{"formula": "C_Ni in NiSi₂(111) (Si-terminated, site depth 3.8 Å)", "case": "C shifts off the site during geometry optimization", "xc": "rev-vdW-DF2", "remark": "a whole plane shifted sideways, so it may depend on the slab's size", "height h of C above the top atoms of the bare surface [Å]": -3.50, "distance of C from the ideal lattice position [Å]": 1.27, "nearest C–Si separation [Å]": 1.84, "Bader effective charge of C [e]": -2.41, "largest shift in a host atom's position [Å]": 0.74}
{"formula": "adsorbed layer of I atoms on Ni/Si-terminated NiSi(111)", "case": "1.16 nm² of surface per periodic cell", "xc": "rev-vdW-DF2", "electron work function at a surface coverage of 0.9 nm⁻² [eV]": 5.00, "q_Bader per adsorbate (average, 0.9 nm⁻²) [e]": -0.45, "electron work function at a surface coverage of 1.7 nm⁻² [eV]": 5.04, "q_Bader per adsorbate (average, 1.7 nm⁻²) [e]": -0.44, "electron work function at a surface coverage of 2.6 nm⁻² [eV]": 5.06, "q_Bader per adsorbate (average, 2.6 nm⁻²) [e]": -0.44}
{"formula": "α-GeTe", "sg": "R3m", "case": "Ag on Ge's site", "xc": "r2SCAN+rVV10 with HSE06 band edges", "remark": "this method missed its lab check", "maximum stable charge state, q_max [e]": 0.00, "minimum stable charge state [e]": -1}
{"formula": "wurtzite CdSe", "sg": "P6₃mc", "case": "Hᵢ defect", "xc": "HSE06 hybrid DFT", "maximum stable charge state, q_max [e]": 1, "minimum stable charge state [e]": 0.00}
{"formula": "N₂H₄ adsorbed on hydroxylated wurtzite ZnO(101̄0), with 3.0 terminal OH, 3.0 bridging OH and 3.0 H₂O per nm²", "case": "not dissociated, surface concentration 0.75E14 cm-2", "xc": "rev-vdW-DF2//r2SCAN+rVV10", "remark": "not checked against measurements", "energy of adsorption, negative when adsorption is favorable [eV]": -0.71}
{"formula": "D019 MoRh₃", "case": "r2SCAN-optimized geometry", "xc": "r2SCAN + Boltzmann transport with a constant mean free path", "remark": "this method missed its lab check", "apparent Hall density at T = 295 K based on the magnitude of the average RH [×10²² cm⁻³]": 6.58, "Hall mobility at 295 K normalized to a 1 nm mean free path [cm²/Vs]": 1.06}
{"formula": "nonpolar orthorhombic Pbcn polymorph of HfO₂ at an Mn cation fraction of 6.25% and a compensating O-vacancy site fraction of 3.12%", "case": "zero pressure, one Hf₃₀Mn₂O₆₂ SQS", "xc": "r2SCAN+rVV10", "mean Bader net atomic charge on manganese [e]": 1.50, "mean Bader net atomic charge on hafnium [e]": 2.73, "mean Bader net atomic charge on oxygen [e]": -1.37}
{"formula": "NH3 adsorbed on hydroxylated β-Ga2O3(010), with 5.8 terminal OH and 5.8 bridging OH per nm²", "case": "coverage 0.73 per nm², intact", "xc": "HSE06-D3//r2SCAN+rVV10", "remark": "not checked against measurements", "energy of adsorption, negative when adsorption is favorable [eV]": -1.09}
{"formula": "the reaction CH2CCH* → CH2C* + CH* on Ir(111)", "xc": "harmonic transition-state theory on r2SCAN+rVV10//rev-vdW-DF2", "remark": "the same calculation in rev-vdW-DF2 missed its lab check on barriers", "log₁₀ of the forward rate constant kf (s⁻¹) at 200 °C": 5.4, "log₁₀ of the forward rate constant kf (s⁻¹) at 300 °C": 6.8, "log₁₀ of the forward rate constant kf (s⁻¹) at 400 °C": 7.7, "log10(k_rev/s⁻¹) at 300 °C, per site at unit coverages": -0.4}
{"formula": "amorphous indium gallium zinc oxide with an atomic ratio of In:Ga:Zn = 1:3:2", "case": "O vacancy holding one H (charge 0; as H on metal; the missing O was bonded to 3 Ga; nearest metals Ga at 1.9 Å, Ga at 1.9 Å, Ga at 2.5 Å, Ga at 3.3 Å and Ga at 3.3 Å)", "xc": "HSE06 on r2SCAN geometries", "remark": "not checked against measurements; a learned potential made the glass; this form is never the stable one in HSE06", "second-moment width √M2 of the full In, Ga and H ESR hyperfine envelope [mT]": 71.8, "rms width of the whole ESR spectrum from In, Ga and H hyperfine coupling with the dominant nucleus omitted [mT]": 5.9, "spin participation number divided by the number of atoms in the cell (N ≈ 170)": 0.036}
{"formula": "GeRh₃Y₂", "sg": "R3̄m", "case": "monocrystalline with (101̄1) top facet, current flow in the plane of that facet and normal to [011̄1̄], zero surface specularity", "xc": "r2SCAN + a Boltzmann size-effect model", "remark": "not checked against measurements; its bulk resistivity comes from a calculation that missed its lab check", "ρ(295 K) of a square wire, w = h = 5 nm [μΩ cm]": 73.8, "ρ(295 K) of a square wire, w = h = 10 nm [μΩ cm]": 53.1, "ρ(295 K) of a square wire, w = h = 20 nm [μΩ cm]": 43.0}
{"formula": "S substituting for Ni at the metastable form of the coincidence interface of Si-terminated NiSi2(111) with O-terminated α-quartz SiO2(0001)", "case": "one impurity atom per 0.88 nm², near-coincidence match of 7:4 surface cells, in-plane rotation 19.1°, misfit accommodated by straining SiO₂ 2.4% and 2.4%", "xc": "DFT (PBEsol)", "remark": "not checked against measurements; an idealized interface, with no sites tried inside the SiO2; the partner has distorted; the clean interface may be only metastable; the solute relaxes over 1 Å off that site", "solute binding energy at the most stable site relative to a substitutional site in bulk NiSi₂, negative if bound [eV]": -3.58}
{"formula": "adlayer of atomic P on Ru/Si-terminated CsCl-type RuSi(110)", "case": "0.97 nm² of surface per periodic cell", "xc": "RPBE//rev-vdW-DF2", "remark": "not checked against measurements", "mean reaction energy per adsorbate for forming the adlayer from PH₃(g) and H₂(g), at 16.5 nm⁻² [eV]": 0.01}
{"formula": "indium gallium oxide (amorphous, 3 In per 1 Ga)", "case": "Ga atom (bonded to 4 O; 3.74 Å from the defect) at an O vacancy (charge +2; the missing O was bonded to 4 In; nearest metals In at 2.3 Å, In at 2.3 Å, In at 2.5 Å, In at 3.0 Å and In at 3.2 Å)", "xc": "r2SCAN meta-GGA", "remark": "such values missed their lab check; a learned potential made the glass; includes a lasting rearrangement of the glass", "⁷¹Ga C_Q [MHz]": 13.1, "electric field gradient asymmetry parameter": 0.21}
{"formula": "W", "sg": "Im-3m", "case": "step along [1-11] on the (110) surface, unreconstructed, one layer high, from the vicinal (5 4 -1) surface with terraces 11.6 Å wide", "xc": "r2SCAN+rVV10 on rescaled PBEsol geometries", "remark": "such dipoles came out smaller than the few measured ones", "step dipole moment per repeat unit (positive when it reduces the work function) [D]": 0.191}
{"formula": "V_O with added S near the a-HfO₂/a-In₃GaZn₂O₈ interface", "case": "distance from interface 1 into the amorphous In₃GaZn₂O₈: 0.5 Å", "xc": "HSE06 hybrid DFT", "remark": "one site in one model", "net spin moment, q = 0 [μB]": 0.00, "d_min of the S atom (bond to Zn, q = 0) [Å]": 2.197, "atomic charge of S in the intrinsic atomic orbital basis, charge state 0 [e]": -0.60}
{"formula": "CF₃⁺ + In + 2e⁻ fragmentation channel of gas-phase In(CF₃) under electron ionization", "xc": "PBE0-D3(BJ)//ωB97X-D3(BJ)", "remark": "not checked against measurements", "reaction threshold energy from thermochemistry at 0 K [eV]": 11.38}
{"formula": "Ni segregated at the fcc Cu Σ5 (210)[001] symmetric tilt GB", "case": "occupying Cu lattice sites, 1.17 solutes per nm²", "xc": "LAK + Landauer transport", "remark": "the same calculation in r2SCAN missed its lab check on pure metals' clean boundaries; the solute hardly binds there; the solute's site lies off the boundary plane; may not be converged", "increase in resistance-area product over the clean boundary [fΩ m²]": 0.016, "RA product [fΩ m²]": 0.162, "1 − T̄ (T̄ = mean electron transmission probability) [%]": 15.7, "Landauer conductance divided by cross-sectional area [×10¹⁵ S/m²]": 0.9724}
{"formula": "gaseous YI", "case": "name: yttrium monoiodide", "xc": "B2GP-PLYP-D3(BJ)//ωB97X-D3(BJ)", "remark": "not checked against measurements; spin-contaminated", "EA_adiab [eV]": 0.71}
{"formula": "aqueous conversion of [PbCl2(H2O)] (trigonal pyramidal, singlet) to [PbCl2] (bent, singlet)", "case": "water in the balanced reaction taken as liquid", "xc": "PBE0-D3(BJ)/SMD//B3LYP-D4 with no outer waters", "remark": "not checked against measurements", "standard Gibbs free energy change at 25 °C [kJ/mol]": 8.7}
{"formula": "bare C54-phase TiSi₂(001)", "case": "reaction MoCp2H2 → MoH(C5H5)2* + H* (MoCp2H2 = bis(cyclopentadienyl)dihydridomolybdenum), cell footprint 1.57 nm²", "xc": "rev-vdW-DF2//r2SCAN+rVV10", "remark": "r2SCAN+rVV10 missed its lab check on barriers; a higher saddle may lie on the way; the slab has a lower form", "apparent activation energy relative to the separated reactants [eV]": -1.74}
{"formula": "polar o-Hf₀.₅Zr₀.₅O₂ co-doped on the cation sublattice with Al (3.12%) and Ta (3.12%)", "case": "fully relaxed, one Hf₁₅Zr₁₅AlTaO₆₄ SQS, uniform shift-across (SA) switching path through Pbcm, O passing through the cation planes", "xc": "DFT (PBEsol)", "remark": "the same calculation in r2SCAN+rVV10 missed its lab check; real films switch at far lower fields", "Ec,int from the path's maximum slope, forward direction [MV/cm]": 14.7, "backward-switching intrinsic Ec, from the steepest gradient of the energy–polarization path [MV/cm]": 14.5}
{"formula": "isolated neutral Ti–Pt diatomic system", "case": "lowest-energy state found, zero impact parameter, as a function of c.m. collision energy", "xc": "scalar-relativistic r2SCAN", "remark": "not checked against measurements; r2SCAN's free Ti atom has a configuration that isn't the lowest in CCSD(T); lacks spin-orbit coupling, which matters here", "minimum interatomic separation R_min in a collision at 1 eV [Å]": 1.626, "minimum interatomic separation R_min in a collision at 3 eV [Å]": 1.576, "minimum interatomic separation R_min in a collision at 10 eV [Å]": 1.462, "minimum interatomic separation R_min in a collision at 30 eV [Å]": 1.297, "minimum interatomic separation R_min in a collision at 100 eV [Å]": 1.068}
{"formula": "adsorbate-free Ru(0001)", "case": "reacted RuO4 (split into O2Ru (on Ru) and 2 × O (on Ru)), coverage = 0.99/nm2", "xc": "r2SCAN on r2SCAN+rVV10 geometries", "remark": "other products may be lower", "Φ_(surface+adsorbate) [eV]": 5.55}